Compound & Case & Functional & Remark & Result \\
\hline
Al at the Σ11 (113)[1$\bar{1}$0] STGB in fcc Rh & areal solute density 1.19 atoms/nm² & GGA-PBEsol & the same calculation in r2SCAN missed its lab check & solute segregation energy from its most stable site in bulk Rh to the most favourable segregation site (negative for exothermic segregation) -0.13 eV \\
interfacial diffusion of C along the Ti-terminated Rh(111)–TiN(111) coincidence boundary & coincidence-site match of 16:13 surface cells, θ = 13.9°, TiN strain -0.4%, -0.4% & r²SCAN & this method missed its lab check; an idealized interface; metastable, as the host can rebuild around the defect & segregation energy relative to the most stable site in bulk Rh (negative = favourable) -0.79 eV \\